First-principles data

Q: What does r2SCAN ΔSCF on r2SCAN+rVV10 geometries give for a C atom (bonded to H, 2 C and Hf; one of 10 alike) of intact adsorbed HfCp2Me2 on surface of dried amorphous SiO2, with exposed Si atoms under strain and 1.4 free OH per square nanometre (areal coverage of 0.69 per square nanometer) (remark: not checked against measurements; one small patch, and a learned potential made the glass; the surface is metastable, as it has a lower form; partly dissociated, with a bond stretched by over 18%; at best metastable, as a reacted form is lower)?
A: The core-level C 1s binding-energy shift (relative to C bonded to H, 2 C and Hf in gaseous HfCp2Me2) is 1.31 eV, the initial-state part of the C 1s shift (relative to C bonded to H, 2 C and Hf in gaseous HfCp2Me2) is 1.92 eV and the final-state (screening) part of the C 1s shift (relative to C bonded to H, 2 C and Hf in gaseous HfCp2Me2) is -0.61 eV.

Q: What does HSE06 give for an O vacancy with 2 N in place of 2 O beside it near the interface of amorphous Al2O3 on amorphous InGa3Zn2O8 (0.7 Å into the amorphous Al2O3 from interface 1) (remark: one site in one model; the glass itself may hold the carrier; a lower electronic state wasn't relaxed; the defect moves or rebonds away from this site; includes a wider rearrangement of the stack; an unsure charge correction; this method missed its lab check)?
A: The E_t − E_v (+6/+4), a-InGa3Zn2O8 is 0.54 eV.

Task: estimate the r2SCAN+rVV10 + harmonic transition-state theory on rescaled r2SCAN geometries and vibrations result for F diffusing interstitially in TiB2 in P6/mmm ((001) in-plane, fastest direction overall, F2 gas at 1 bar, extrapolated from infinite dilution assuming no compound forms) (remark: not checked against measurements).
Answer: log10 permeability in atoms/(m·s) at 100 °C -48.1, log10 permeability in atoms/(m·s) at 400 °C -18.6 and log10 permeability in atoms/(m·s) at 800 °C -4.9

Task: estimate the HSE06 (relaxed in HSE06) + transition-state theory with r2SCAN prefactors result for H_i defect in amorphous In-Sn-Zn oxide, cation ratio In:Sn:Zn = 4:1:1 (sample #5, 150 atoms) (remark: a learned potential made the glass; the activation energy is too high, to judge by measurements on In-Ga-Zn oxides).
Answer: E_a of defect diffusion in charge state +1, 100–400 °C 1.23 eV and log10 of the diffusion pre-exponential factor D_0 in cm²/s, charge state +1, 100 to 400 °C -1.1